Simulation summary

## bare (111)-oriented copper surface, C atom (bonded to 2 H, C and P) of intact adsorbed BuPO3H2, coverage = 0.67/nm2
r2SCAN on r2SCAN+rVV10 geometries results
atoms-in-molecules (AIM) charge on C in the ground state: -0.66 e
Bader charge of C with the core hole (hole charge included): -1.41 e
core-hole-induced increase in the adsorbate's Bader electron count (overestimates CT): 0.30

## Si0.5Ge0.5(100) with Si–OH and Ge–H on every dimer, alternating sides along the dimer row, C atom (in C2H5Zn; bonded to 2 H, C and Zn) of the adsorbed product of the step O-H* + ZnEt2 → O-ZnEt* + C2H6, coverage = 0.82/nm2
r2SCAN on r2SCAN+rVV10 geometries results
remark: one random arrangement of the alloy; the product may have lower forms
atoms-in-molecules (AIM) charge on C in the ground state: -0.28 e
Bader charge of C with the core hole (hole charge included): -1.15 e
core-hole-induced increase in the adsorbate's Bader electron count (overestimates CT): 0.19

## hydroxylated m-ZrO2(-111) slab with 4.5 bridge-bonded OH per nm² of surface, C atom (in C7H11NZr; bonded to 3 H and N; one of 2 alike) of the adsorbed product of the step O-H* + O-Zr(C5H5)(NMe2)2* → (O)2Zr(C5H5)(NMe2)* + HNMe2 (earlier: ZrCp(NMe2)3 binds at O-H and loses NMe2 as HNMe2), coverage = 0.75/nm2
r2SCAN on r2SCAN+rVV10 geometries results
remark: the product may have lower forms
atoms-in-molecules (AIM) charge on C in the ground state: 0.31 e
Bader charge of C with the core hole (hole charge included): -0.79 e
core-hole-induced increase in the adsorbate's Bader electron count (overestimates CT): 0.17
range of initial-state C 1s core-level shifts among like atoms (max − min): 0.31 eV

## beta-Ga2O3, complex of a carbon-on-oxygen substitution and a lithium interstitial defect, charge +1, on the O site with 3 Ga at 1.84 to 1.94 Å, atom: C with 1 O at 1.60 Å and 3 Ga at 1.93 to 1.98 Å, part of the defect
r2SCAN meta-GGA results
QTAIM atomic charge of C in the ground state: -0.76 e